orthorhombic AlZn2Pt (space group Pmmn, no. 59) by r2SCAN -> atomic volume 14.2 Å³ per atom